gas-phase dissociative electron attachment e⁻ + WOF4(OMe2) → WF4(OMe2) + O⁻ by r²SCAN-D4//ωB97X-D3(BJ) (remark: not checked against measurements) -> thermochemical threshold energy at 0 K 6.36 eV
WSF₃⁺ + F + 2e⁻ channel in electron ionization of gaseous WSF₄ by r²SCAN-D4//ωB97X-D3(BJ) (remark: not checked against measurements) -> thermochemical threshold energy at 0 K 13.51 eV
AlN(101̄0) surface with one NH₂ on every surface Al atom and one H on every surface N atom, etch step *Al + *NH2 + HF(g) → *Al-F + NH3(g) (HF turning NH2 into NH3), simulation box with 0.93 nm² in-plane area by r²SCAN+rVV10 (remark: the saddle covers only a later part of the step; so low a frequency is only rough) -> lower bound on the transition state's imaginary frequency 187 cm-1
gaseous RhCp(PMe3), name: (cyclopentadienyl)(trimethylphosphine)rhodium by binary-encounter-Bethe (BEB) theory on Hartree-Fock orbitals with an ωB97M-V threshold (remark: not checked against measurements; Hartree-Fock's electronic state may differ from DFT's; a ground state's spin is unsure) -> electron-impact ionization rate coefficient (Maxwellian electrons, kT = 2 eV) 2e-15 m³/s, electron-impact ionization rate coefficient (Maxwellian electrons, kT = 3 eV) 1e-14 m³/s, electron-impact ionization rate coefficient (Maxwellian electrons, kT = 5 eV) 5e-14 m³/s, electron-impact ionization rate coefficient (Maxwellian electrons, kT = 10 eV) 2.2e-13 m³/s
Mo (110), bare, reaction BuSH → SBu* + H* (by S-H scission; BuSH = butanethiol), 1.12 nm² of surface per supercell by RPBE//r²SCAN+rVV10 (remark: r2SCAN+rVV10 missed its lab check on barriers) -> activation barrier (from the adsorbed state) 0.15 eV, transition-state energy (relative to the separated reactants) -0.58 eV
Si-O bond breaking by H2O in the water-solvated Si(OH)₃-OSiH₃ cluster model of SiO₂, 1 further explicit water, in pure water, associative path by ωB97M-V/SMD//B3LYP-D4 (remark: this method missed its lab check) -> Gibbs energy of the reactant complex relative to the separated reactants (25 °C) 14.4 kJ/mol, Gibbs energy of the first transition state relative to the separated reactants (Si-O forms, 25 °C) 98.6 kJ/mol, Gibbs energy of the intermediate relative to the separated reactants (adduct, 25 °C) 90.8 kJ/mol, Gibbs energy of the second transition state relative to the separated reactants (Si-O breaks and 2 H transfers, 25 °C) 112.5 kJ/mol, Gibbs energy of the product complex relative to the separated reactants (25 °C) 30.4 kJ/mol
α-quartz SiO2 (P3221), C on O's site next to C on Si's site, charge -1, spin 1/2, about C1 symmetry, nucleus: O with 1 C at 1.42 Å and 1 Si at 1.61 Å, 2.41 Å from the atom with the most spin by r²SCAN on HSE06 geometries (remark: this charge is never the stable one; in a test radical the isotropic part was over 25% off the all-electron value) -> isotropic ¹⁷O hyperfine coupling a -25.9 MHz, axial ¹⁷O hyperfine coupling b (A∥ = a + 2b) -3.01 MHz
reaction Mo((CH3)3CN)2(N(CH3)2)N* → Mo((CH3)3CN)2N* + N(CH3)2* on Mo/N-terminated β-Mo2N(001) by r²SCAN+rVV10//rev-vdW-DF2 (remark: this method puts whole depositions too far uphill; the program warned about an electronic state) -> reaction energy (each species adsorbed separately) 0.44 eV
clean C54-TiSi₂(001), reaction [C2H6N]* + Ru(tmm)(CO)3 → [C2H6N]Ru(tmm)(CO)2* + CO (Ru(tmm)(CO)3 = tricarbonyl(trimethylenemethane)ruthenium) at a full inhibitor layer of bis(dimethylamino)dimethylsilane (bound by SiMe2(NMe2)2 → SiC4H12N* + C2H6N*; 1.3 per nm²), 1.57 nm² of surface per supercell by rev-vdW-DF2//r²SCAN+rVV10 (remark: not checked against measurements; a higher saddle may lie on the way; from a constrained structure, not a true saddle; the constraint may raise the top; the slab has a lower form; the true top may be higher) -> transition-state energy (relative to the separated reactants) 2.52 eV, activation barrier (from the adsorbed state) 3.43 eV
Y₂Si₂O₇ (amorphous), reaction Si-O + H2O → Si-OH + H-O of one molecule with one Si-O bond, at a representative 1.64 Å Si–O bond, with the attacked Si coordinated by 4 O, and the leaving O by 1 Si and 2 Y at 97° and 124° to that bond by transition-state theory on r²SCAN+rVV10 (remark: not checked against measurements; a learned potential made the glass; other bonds change too; may be several orders of magnitude too high; the search is unsure in glasses with a metal; the highest of 2 saddles; includes the molecule's move from another atom, where it may react more easily; a higher saddle may lie on the way; no tunnelling or back reaction) -> log10 of the rate constant in s⁻¹ (once the molecule is beside the bond, 25 °C) -11.0
amorphous InGa₃Zn₂O₈ with an amorphous HfO₂ overlayer, Zn atom (bonded to 4 O at 1.93 to 2.21 Å; 0.9 Å into the amorphous HfO2 from the interface) in a stack by PBEsol ΔSCF on HSE06 geometries (remark: atoms' shifts narrowly missed their lab check; one small model of the interface; includes this model's interface dipole) -> core-level Zn 2p binding-energy shift (relative to the mean line inside the amorphous InGa3Zn2O8) -0.19 eV, initial-state part of the Zn 2p shift (relative to the mean line inside the amorphous InGa3Zn2O8) -0.23 eV, final-state (screening) part of the Zn 2p shift (relative to the mean line inside the amorphous InGa3Zn2O8) 0.04 eV
amorphous InGaZnO4 of low density (5.24 g/cm³), O atom (bonded to 3 Ga at 1.83 to 1.95 Å), defect-free, quenched sample 1 by r2SCAN (remark: such values missed their lab check; a learned potential made the glass) -> quadrupole coupling C_Q of ¹⁷O 4.19 MHz, field-gradient asymmetry η 0.73
an O vacancy near the interface of amorphous HfO2 on amorphous In2O3, 0.3 Å into the amorphous In2O3 from interface 2, total charge 0, reaction: the O vacancy + H2 → 2 H on its cations by r²SCAN + transition-state theory with a kT/h prefactor (remark: one path at one site in one model; an end point may not be fully relaxed; not checked against measurements) -> log10 of the zero-point-corrected reverse rate per second (at 125 °C) 4.1, log10 of the zero-point-corrected reverse rate per second (at 400 °C) 8.0
gaseous WS3, name: tungsten trisulfide by ωB97X-D3(BJ) -> harmonic wavenumber (mode 1 of 6 in ascending order) 157 cm-1, harmonic wavenumber (mode 2 of 6 in ascending order) 190 cm-1, harmonic wavenumber (mode 3 of 6 in ascending order) 190 cm-1, harmonic wavenumber (mode 4 of 6 in ascending order) 564 cm-1, harmonic wavenumber (mode 5 of 6 in ascending order) 564 cm-1, harmonic wavenumber (mode 6 of 6 in ascending order) 584 cm-1
a free-standing (0001) film of 4 cation layers cut from hexagonal (P-3m1) La2O3, indexed on a 3.9 × 3.9 × 6.1 Å cell, 2×2 cell, with 3 H2O taken up on each face per 53 Å² cell by r²SCAN on r²SCAN+rVV10 geometries (remark: the same calculation in r2SCAN+rVV10 missed its lab check; the film left that phase as it relaxed, and what it became depends on the search; the phase may yet survive in DFT) -> energy change from the bare film (per H2O taken up, negative if favorable) -1.437 eV
aqueous half-reaction [SnF2(H2O)4]²⁺ + 2 e⁻ ⇌ [SnF2(H2O)] + 3 H2O by ωB97M-V/SMD//B3LYP-D4 with no outer waters and a literature proton hydration energy (remark: this method missed its lab check; the method's mean absolute error on like measurements is 0.49 V) -> standard reduction potential vs SHE 0.91 V
dissociation of CH₃Cl* into CH₃* and Cl* on Si-terminated hexagonal MoSi₂(101̄1) by harmonic transition-state theory on optB88-vdW//rev-vdW-DF2 (remark: the same calculation in rev-vdW-DF2 missed its lab check on barriers) -> log10 of the forward rate constant in s⁻¹ (200 °C) 1.5, log10 of the forward rate constant in s⁻¹ (300 °C) 3.2, log10 of the forward rate constant in s⁻¹ (400 °C) 4.4, log10 of the backward rate constant in s⁻¹ (300 °C, per site at unit coverages) -11.2, log10 of the reaction probability per collision from the gas (300 °C) -7.9
O vacancy near the o-Hf₀.₅Zr₀.₅O₂(100)/a-SiO₂ interface, 0.6 Å from interface 1 in a-SiO₂, coordinated by 1 Hf and 1 Si by TASK (remark: one site in one model; includes a wider rearrangement of the stack; not converged with the cell's size; the same calculation in HSE06 missed its lab check) -> effective correlation energy U (charge +1) -3.19 eV
HfO₂ on (110)-oriented GaAs, O atom (bonded to 3 Hf at 1.99 to 2.14 Å; 2.0 Å into the amorphous HfO2 from the interface) in a stack by HSE06 (remark: one small model of the interface) -> intrinsic-atomic-orbital (IAO) charge of O (ground state) -0.73 e
Al3Ni (Pnma), off-center Cl on Ni's site by PBEsol (remark: not checked against measurements) -> formation energy relative to that of Cl's most stable site (extreme Al-rich limit, where a native defect costs no energy) 0.00 eV, formation energy relative to that of Cl's most stable site (extreme Ni-rich limit, where a native defect costs no energy) 1.71 eV, formation energy relative to that of Cl's most stable site (chemical potentials midway between their two extremes) 0.48 eV
OH-terminated disordered RuO₂ layer on Ru(0001) at 3.8 OH/nm², modelling native ruthenium oxide, inhibitor layer of butanethiol (bound by BuSH + OH* → C4H9S* + H2O), 1.57 nm² of surface per supercell by r²SCAN+rVV10 (remark: this method missed its lab check on layers' densities and losses; one patch of a glass that a learned potential made; sensitive to the site) -> reaction energy per added molecule (from 0 to 0.6 per nm²) -1.60 eV, reaction energy per added molecule (from 0.6 to 1.3 per nm²) -1.51 eV, reaction energy per added molecule (from 1.3 to 1.9 per nm²) -1.40 eV
substitutional Ni on the Ru site at the Σ3 (112)[11̄0] symmetric tilt grain boundary of CsCl-type RuAl, energetically preferred site, 0.87 nm² of boundary area per solute atom by r2SCAN (remark: the host has moments that may be an artifact) -> shortest Ni-Al distance from the solute 2.52 Å, shortest Ni-Ru distance from the solute 2.59 Å, Bader charge of the Ni solute -0.90 e, Voronoi volume of the Ni solute 13.3 Å³
hydrogen interstitial (H_i) in the vicinity of the bixbyite In₂O₃(001)–amorphous Al₂O₃ interface, 7.3 Å into the bixbyite In2O3 from interface 1, bonded to 1 O at charge +1, bonded to 2 In at charge -1 by TASK (remark: one site in one model; its depth differs with its charge; the same calculation in HSE06 missed its lab check) -> effective correlation energy U (charge 0) -3.23 eV
cyclo[C(CHC)CH(O)CHCCHCH] adsorbed on Ru(10-11) by rev-vdW-DF2 -> net Bader charge on the adsorbate -1.58 e, work function change on adsorption (one adsorbate per 0.93 nm²) -0.61 eV, highest harmonic wavenumber of the adsorbate 3014 cm-1